crystal, symmetry, functional, result
ordered BaIn0.75Al0.25, "Pmm2, orthorhombic", r²SCAN, shortest In–Al distance 2.99 Å; nearest-neighbour In–In distance 3.07 Å; shortest Ba–In distance 3.62 Å; shortest Ba–Al distance 3.63 Å
Sc3Zr2Bi3, P63/mcm, r²SCAN, shortest Sc–Bi distance 2.92 Å; nearest-neighbour Zr–Zr distance 2.96 Å